{"compound": "Sn2S3Se", "space_group": "Ima2", "system": "+2% biaxial strain in the (001) plane, other dimensions held", "method": "PBEsol", "CBM effective mass [m0]": 0.40}